DFT results

According to rev-vdW-DF2, HNEt2 adsorbed on bare TiN(100) (coverage 0.86 per nm², intact) has a shortest bond from adsorbate N to surface Ti of 2.38 Å.